Simulation summary

formula & symmetry & functional & elastic shear modulus [GPa] & Young's modulus [GPa] & Poisson's ratio & ρ [g/cm3] & bulk modulus of elasticity [GPa] & universal anisotropy index A^U & measured \\
\hline
gamma-Li$_3$BN$_2$ & - & r2SCAN & 45.3 & 113 & 0.24 & 1.79 & 69.8 & 0.23 & Li3BN2 (α, tetragonal, P42212): density 1.747 g/cm³ (calculated from X-ray cell) \\
RhPtCu2 & C2/m & r2SCAN & 85.2 & 226 & 0.33 & 13.4 & 215 & 0.78 & - \\
TaLaSr$_2$O$_6$ & No. 12 & r2SCAN & 48.4 & 130 & 0.34 & 6.46 & 133 & 2.0 & - \\
GaBaN & No. 12 & r2SCAN & 29.4 & 72.9 & 0.24 & 5.20 & 46.8 & 0.30 & - \\